| crystal | symmetry | system | functional | remark | result |
|---|---|---|---|---|---|
| a-InGaZnO4 model prepared by cooling at 3 K/ps | - | O atom (bonded to 1 In, 2 Ga and 1 Zn at 1.86 to 2.35 Å), quenched sample no. 7, free of defects | LAK on r²SCAN geometries | such values missed their lab check; a learned potential made the glass | nuclear quadrupole coupling constant C_Q of ¹⁷O 2.81 MHz |
| the reactant complex of the gas-phase reaction Si(CH3)2(N(CH3)2)2 + cyclo[OSiH2OSiH2] → Si(CH3)2(N(CH3)2)(OSiH2OSiH2N(CH3)2) | - | singlet; second reactant: a molecular model of a siloxane ring of two Si; surface modeled: silica | ωB97X-D3(BJ) | - | S − S(separated reactants) at 298 K and 1 bar -199.1 J/(mol K); Hirshfeld partial charge summed over the first reactant's atoms 0.30 e |
| Co_5/graphene | - | lowest total energy among the structures sampled, no cluster-surface reaction | r²SCAN+rVV10 | this method missed its lab check; the reference is hcp Co, though this method puts fcc lower | formation energy per metal atom (reference: bulk metal) 2.47 eV |
| bond-breaking step that turns adsorbed Ti(NH)Br3 into adsorbed Ti(NH)Br2 plus bromine adatom on N/Ti-terminated TiN(100) | - | - | rev-vdW-DF2 | this method puts whole depositions too far uphill | reaction energy for separately adsorbed reactants and products 0.48 eV |
| (101) surface of α-cristobalite SiO2 with 4.9 Q³ silanols/nm² | - | band of the bend of OH bonded to Si (mixed with the Si-O stretch of OH bonded to Si; the 2nd highest in wavenumber of 3 such; 4 modes per cell) at the reacting site after the step Hf-O-H* + ZrCl4 → Hf-O-ZrCl3* + HCl (earlier: HfCl4 binds at O-H and loses Cl as HCl, then H2O replaces the grafted group's Cl with OH, releasing HCl (three times)), cell area 1.6 nm² | r²SCAN+rVV10 | not checked against measurements; the product may have lower forms | IR intensity per cell from the dynamic dipole normal to the surface 190 km/mol |
| amorphous Si3N4 film surface with NH2 and NH site densities of 4.3 and 4.3 nm⁻², respectively | - | MoCl5 adsorbed on a full inhibitor layer of hexafluoroacetylacetone (enol) (bound by Hhfac + NH2* → C5HO2F6* + NH3; 1.7 per nm²), less one molecule per cell,, 1.16 nm² supercell | rev-vdW-DF2//r²SCAN+rVV10 | not checked against measurements; one patch of a glass that a learned potential made; the slab has a lower form | adsorption energy of the intact molecule, negative when bound -1.09 eV |
| gas-phase formation of a rearranged OCH2CF3⁺ ion via e⁻ + SiCl3(OCH2CF3) → SiCl3 + OCH2CF3⁺ + 2e⁻ | - | - | PBE0-D3(BJ)//ωB97X-D3(BJ) | not checked against measurements | thermodynamic energy threshold E_thr at 0 K 12.66 eV |
| monoclinic HfO2 | #14 | substitutional chromium on the hafnium site, net spin moment: 2 μB for charge +2, 1 μB for charge +1 | DFT (r2SCAN) | the same atoms are lower as another defect; the spin is unsure; one charge would lose its carrier to a band; the host also self-traps holes; such energies were too low in their lab check | vertical photoionisation energy for hole release from charge state +2 0.65 eV |
| aqueous cleavage of the Si-O bond of SiH2(OH)-OSiH3 (a cluster model of hydrogen silsesquioxane) by water (helped by H3PO4) | - | associative pathway, 3 additional explicit waters, etchant concentration 1 mol/L | ωB97M-V/C-PCM//B3LYP-D4 | this method missed its lab check | overall free-energy barrier ΔG‡ (25 °C, largest climb from the reactants or any earlier minimum) 82.2 kJ mol⁻¹; decadic logarithm of the Eyring–Polanyi rate per bond in s⁻¹ at 25 °C with etchant at 1 mol dm⁻³ -1.6 |
| Si-I | - | substitutional indium atom complexed with a substitutional tin atom, charge 0, spin 1/2, about C3v symmetry, nucleus: Si with 3 Si at 2.33 to 2.35 Å and 1 In at 2.51 Å, 4.14 Å from the atom with the most spin, mean of 3 alike | hybrid DFT (HSE06) | the isotropic part lacks core polarization | smallest-magnitude principal value of the ²⁹Si hyperfine tensor 3.09 MHz; ²⁹Si principal hyperfine coupling constant (intermediate in magnitude) 3.68 MHz; largest-magnitude principal component of A(²⁹Si) -8.14 MHz |
| O interstitial at the Σ9 [1-10](114) symmetrical tilt boundary in bcc Mo | - | one O atom per 0.21 nm² of GB area, tension normal to the GB at 0 K, lateral lattice parameters fixed, 36-site bicrystal, minimum width 4.5 Å, GB spacing 14 Å | RPBE | not checked against measurements; the boundary with O rearranged before its highest stress | change in peak tensile stress relative to the pristine grain boundary -19.8 % |
| CH3C(CH3)NH2(a) → CH3C(CH2)NH2(a) + H(a) on the Rh(111) facet | - | - | harmonic transition-state theory on optB88-vdW//rev-vdW-DF2 | the same calculation in rev-vdW-DF2 missed its lab check on barriers | log10 of the forward rate coefficient in s⁻¹ at 200 °C 6.9; log10 of the forward rate coefficient in s⁻¹ at 300 °C 8.0; log10 of the forward rate coefficient in s⁻¹ at 400 °C 8.7; base-10 logarithm of the per-site reverse rate constant in s⁻¹ at 300 °C and unit coverages 6.1 |
| Co adatom on a freestanding 2H-MoTe2 monolayer | - | - | dielectric-dependent range-separated hybrid r²SCAN | the defect holds the carrier little better than the perfect sheet does; the same atoms are lower as another defect; such values missed their lab check | (0/-1) thermodynamic transition level above the valence band edge 1.72 eV; (0/-1) thermodynamic transition level below the conduction band edge 0.18 eV; (0/-1) transition level referenced to vacuum -3.68 eV |
| elementary step cyclo[C(CH2CH3)(O)CCHCHCH]* → cyclo[C(CH2CH3)(O)CCCHCH]* + H* on the Ru(10-15) surface | - | - | rev-vdW-DF2 | - | d_TS(C-H), breaking bond 1.60 Å; magnitude of the TS imaginary frequency with the slab atoms held fixed 835 cm-1; net Bader charge of the adsorbate at the transition state -1.21 e; zero-point energy contribution to the forward activation barrier -0.16 eV |
| gaseous Ge(CH2Ph)Cl3 | - | name: (benzyl)trichlorogermane | binary-encounter-Bethe (BEB) theory on Hartree-Fock orbitals with an ωB97M-V threshold | not checked against measurements | Maxwellian-averaged ionization rate coefficient at an electron temperature of 2 eV 6e-16 m³/s; Maxwellian-averaged ionization rate coefficient at an electron temperature of 3 eV 4.9e-15 m³/s; Maxwellian-averaged ionization rate coefficient at an electron temperature of 5 eV 3.3e-14 m³/s; Maxwellian-averaged ionization rate coefficient at an electron temperature of 10 eV 1.7e-13 m³/s |
| bixbyite In2O3 | #206 | substitutional silicon on the indium site complexed with the hydrogen interstitial, charge +2, C1 symmetry, atom: the defect's Si, with 4 O as neighbours | DFT (r2SCAN) | - | ω_E (stiffest axis, all other atoms clamped) 600 cm-1; second-highest vibrational wavenumber from the single-atom partial Hessian (all other atoms frozen) 581 cm-1; Einstein wavenumber along the softest principal axis (all other atoms fixed) 510 cm-1 |
| Ga-doped tetragonal (P42/nmc) Hf0.5Zr0.5O2 with Ga on 6.25% of cation sites and compensating vacancies on 1.56% of O sites | - | polar-phase (111) in-plane lattice, ε_∥ = +3%, this phase in its lowest-energy epitaxial orientation, single quasirandom Hf15Zr15Ga2O63 supercell | r²SCAN+rVV10 | the tetragonal cell is distorted, and is tetragonal only on average | ⟨Z*⟩ of Ga 3.28 e; ⟨Z*⟩ of Hf 5.16 e; ⟨Z*⟩ of Zr 5.31 e; ⟨Z*⟩ of O -2.60 e |
| gaseous (CH3)2NCH2C(CH3)OH | - | - | ωB97M-V//ωB97X-D3(BJ) | not checked against measurements; the ion is at best metastable | EA_adiab -0.08 eV |
| a-TiO2 (4.1 OH/nm²) | - | reaction C4H9S* → C4H8 + S* + H* at a full inhibitor layer of butanethiol (bound by BuSH + OH* → C4H9S* + H2O; 2.7 per nm²), 1.46 nm² supercell | r²SCAN+rVV10 | this method missed its lab check on layers' densities and losses; one patch of a glass that a learned potential made; other bonds change too | E_rxn, adsorbed final state 1.24 eV; reaction energy after desorption of the gaseous product 1.89 eV; desorption energy E_des of the gas-phase product 0.65 eV |
| a shorted capacitor of polar (Pca21) Hf0.5Zr0.5O2 (111) between Ti(0001) electrodes | - | 6 cation planes thick, ordered alloy, hcp Ti strained to fit the film, abrupt single-domain model, polarization counted from cubic fluorite | r²SCAN+rVV10 | the same calculation in HSE06 missed its lab check; the electrode is strained by up to 7.9%; an electrode reconstructed | Φ_n (P pointing away from the interface) 1.00 eV; n-type Schottky barrier with polarisation pointing towards the interface 1.14 eV; hole SBH at the interface on the tail side of the polarization vector 3.56 eV; p-type Schottky barrier with polarisation pointing towards the interface 3.43 eV |
| perovskite LaLuO3 | - | (001) film at 0% biaxial strain, space group Pnma | DFT (PBEsol) | not checked against measurements | lowest zone-center optical phonon frequency of the 20-atom cell without LO-TO splitting 76 cm-1; highest zone-centre optical phonon frequency in the 20-atom cell without LO-TO splitting 638 cm-1 |